First-principles data

LDA predicts that Ti2NbSb (P4/mmm) has a lowest optical phonon at the zone centre (negative if imaginary) of 142.4 cm⁻¹. r2SCAN+rVV10 predicts that Zr2Se3Te (P-6m2) has a lowest optical phonon at the zone centre (negative if imaginary) of 11.11 cm⁻¹. MACE-MPA-0 (machine-learned potential) predicts that Sr2Sb2O5 (C2/m) has a lowest optical phonon at the zone centre (negative if imaginary) of 67.77 cm⁻¹. HSE06 gives orthorhombic CrB (+1.2% [100]/[010] shear strain) a lowest optical phonon at the zone centre (negative if imaginary) of 279.5 cm⁻¹.